Computed values

Q: What does r²SCAN+rVV10 give for the reaction Mo(PhEt)2 → C16H19Mo* + H* (by C-H scission; Mo(PhEt)2 = bis(ethylbenzene)molybdenum) at a full inhibitor layer of butanethiol (bound by BuSH → C4H9S* + ½ H2; 6.1 per nm²), less one molecule per cell, on bare W(110) (1.48 nm² cell) (remark: an unconfirmed saddle; the reference layer relaxed to a lower form)?
A: The reacting C-H distance at the transition state is 1.61 Å, the reacting H-W distance at the transition state is 1.83 Å and the reacting C-W distance at the transition state is 2.57 Å.

Task: estimate the transition-state theory on optB88-vdW//r²SCAN+rVV10 result for tetrakis(dimethylamido)hafnium adsorbed on a full inhibitor layer of imidazole (bound by imidazole + OH* → C3H3N2* + H2O; 3.3 per nm²) on amorphous HfO2 with 6.7 OH/nm² (1.19 nm² cell, gas at 10 Pa) (remark: not checked against measurements; one patch of a glass that a learned potential made; with estimated vibrations).
Answer: log10 of the equilibrium fractional coverage by the intact molecule, ignoring reactions (250 °C) -2.3

Task: estimate the rev-vdW-DF2//r²SCAN+rVV10 result for the reaction [C4H9S]* + InCp → C5H5* + [C4H9S]In (InCp = (cyclopentadienyl)indium) at a full inhibitor layer of butanethiol (bound by BuSH → C4H9S* + ½ H2; 5.6 per nm²) on clean (100)-oriented TiN surface (1.78 nm² cell) (remark: not checked against measurements; from a constrained structure, not a true saddle; the reference layer relaxed to a lower form).
Answer: transition-state energy (relative to the separated reactants) 3.50 eV and activation barrier (from the adsorbed state) 3.74 eV

Q: What does r²SCAN+rVV10 give for the reaction MoO2Cl2 → MoO2Cl2* (between the inhibitors) at a full inhibitor layer of butanethiol (bound by BuSH → C4H9S* + H*; 4.4 per nm²), less one molecule per cell, on unpassivated (010)-oriented NiSi (Pnma axes, with b the smallest lattice constant) (1.13 nm² cell) (remark: not checked against measurements; the reference layer relaxed to a lower form; the slab has a lower form; the top may be a constrained point on the way into the layer)?
A: The transition-state energy (relative to the separated reactants) is -0.41 eV and the activation barrier (from the adsorbed state) is 0.27 eV.

Q: What does RPBE//r²SCAN+rVV10 give for the reaction Ir(MeCp)(chd) → Ir(MeCp)* + chd* (Ir(MeCp)(chd) = (1,3-cyclohexadiene)(methylcyclopentadienyl)iridium) on pristine Ru(0001) (1.01 nm² cell) (remark: not checked against measurements)?
A: The reaction energy (from the separated reactants to the adsorbed products, with the surface annealed) is -0.91 eV.

Q: What does transition-state theory on r²SCAN+rVV10 give for Mo(CO)6 adsorbed on a full inhibitor layer of trimethoxy(phenyl)silane (bound by SiPh(OMe)3 + H* → SiC8H11O2* + CH4O; 1.8 per nm²), less one molecule per cell, on amorphous Al2O3 with 7.2 OH/nm² (1.11 nm² cell, gas at 10 Pa) (remark: not checked against measurements; one patch of a glass that a learned potential made; the slab has a lower form; with estimated vibrations)?
A: The log10 of the equilibrium fractional coverage by the intact molecule, ignoring reactions (250 °C) is -6.0.

Q: What does transition-state theory on rev-vdW-DF2//r²SCAN+rVV10 give for the reaction O-H* + Ir(MeCp)(chd) → O-Ir(MeCp)(chd·H)* (Ir(MeCp)(chd) = (1,3-cyclohexadiene)(methylcyclopentadienyl)iridium) at a full inhibitor layer of (dimethylamino)trimethylsilane (bound by SiMe3(NMe2) + H* → SiC3H9* + C2H7N; 2.8 per nm²), less one molecule per cell, on amorphous SiO2 with 4.1 OH/nm² (1.45 nm² cell, gas at 10 Pa) (remark: not checked against measurements; one patch of a glass that a learned potential made; the product can fall back, so it assumes a further step that takes 1 s; the slab has a lower form; with estimated vibrations)?
A: The log10 of the net rate per site in s⁻¹, ignoring competing reactions (150 °C) is -25.3, the log10 of the net rate per site in s⁻¹, ignoring competing reactions (250 °C) is -23.4 and the log10 of the net rate per site in s⁻¹, ignoring competing reactions (350 °C) is -22.1.

Task: estimate the transition-state theory on r²SCAN+rVV10 result for (1-ethyl-1,4-cyclohexadiene)(ethylbenzene)ruthenium adsorbed on a full inhibitor layer of acetylacetone (enol) (bound by Hacac → C5H7O2* + ½ H2; 2.7 per nm²) on pristine Cu(111) (1.48 nm² cell) (remark: not checked against measurements; with estimated vibrations).
Answer: log10 of the rate constant of molecular desorption in s⁻¹ (150 °C) 12.1

Task: estimate the transition-state theory on r²SCAN+rVV10 result for the reaction Mo(CO)6 → Mo(CO)5* + CO on (110)-oriented silicon terminated with one hydrogen per topmost surface atom (1.25 nm² cell, gas at 10 Pa) (remark: this method missed its lab check on sticking probabilities).
Answer: log10 of the net rate per site in s⁻¹, ignoring competing reactions (150 °C) -14.3, log10 of the net rate per site in s⁻¹, ignoring competing reactions (250 °C) -11.4, log10 of the net rate per site in s⁻¹, ignoring competing reactions (350 °C) -9.5 and log10 of the net rate per site in s⁻¹, ignoring competing reactions (450 °C) -8.0

Q: What does transition-state theory on optB88-vdW//r²SCAN+rVV10 give for the reaction Ru(tmm)(CO)3 → Ru(CO)3* + tmm* (Ru(tmm)(CO)3 = tricarbonyl(trimethylenemethane)ruthenium) on Mo(110) + (2×1)-O(3-fold hollow) at θ = 1/2 (1.12 nm² cell, gas at 10 Pa) (remark: r2SCAN+rVV10 missed its lab check on sticking probabilities; a lower, reacted state exists; crowded by its periodic images; the product can fall back, so it assumes a further step that takes 1 s; with estimated vibrations)?
A: The log10 of the net rate per site in s⁻¹, ignoring competing reactions (150 °C) is -5.9, the log10 of the net rate per site in s⁻¹, ignoring competing reactions (250 °C) is -7.7, the log10 of the net rate per site in s⁻¹, ignoring competing reactions (350 °C) is -8.9 and the log10 of the net rate per site in s⁻¹, ignoring competing reactions (450 °C) is -9.8.

Q: What does transition-state theory on optB88-vdW//r²SCAN+rVV10 give for MoO2Cl2 adsorbed on Si0.5Ge0.5(100) with OH on each dimer's Si and H on its Ge, on alternate sides of the row (1.22 nm² cell) (remark: not checked against measurements; a lower, reacted state exists; one random arrangement of the alloy)?
A: The Arrhenius activation energy of molecular desorption (250 °C) is 0.81 eV, the log10 of the rate constant of molecular desorption in s⁻¹ (150 °C) is 8.0, the log10 of the rate constant of molecular desorption in s⁻¹ (250 °C) is 9.9, the log10 of the rate constant of molecular desorption in s⁻¹ (350 °C) is 11.1 and the log10 of the rate constant of molecular desorption in s⁻¹ (450 °C) is 12.0.